Computed values

r2SCAN shifted to the HSE06 gap gives AlBiPd₂Zr₂ (I-42d) a n(0) of 4.48, an ε∞ of 20.1, a RI at 589 nm of 5.38, a Δn (long-wavelength limit) of 0.039, a double refraction for 589 nm light of 0.380 and a direct absorption edge (α = 1 μm⁻¹) of 0.91 eV.